{"formula": "Al", "sg": "Fm-3m", "case": "cleavage through a sheet of Ca on Al sites in the (111) plane, 3.63 Ca per nm² or 1 per 4 primitive cells of the plane, neutral cell, cut between atomic planes 2.30 Å apart", "xc": "r²SCAN", "rigid decohesion energy at an opening of 2.2 Å [J m⁻²]": 1.491, "rigid separation energy in the large-separation limit [J m⁻²]": 1.680}